DFT results

| Crystal | Space group | System | Method | Result |
|---|---|---|---|---|
| SrPdO3 | P6_3mc | - | SevenNet-0 (machine-learned potential) | V/N 14 Å3/atom |
| Zn4S2SeTe | Pm | +0.8% [100] uniaxial strain | r²SCAN+D3(BJ) | computed E_gap 1.4 eV |
| Heusler TiRu2Al | Fm-3m | - | HSE06 | average DOS within approximately ±0.2 eV of the Fermi level 0.700 states/eV per atom; mean carrier speed at the Fermi energy 4.057 10⁵ m/s |
| Y4LiZn | P4/mmm | - | r2SCAN | average DOS within approximately ±0.2 eV of the Fermi level 1.209 states/eV per atom |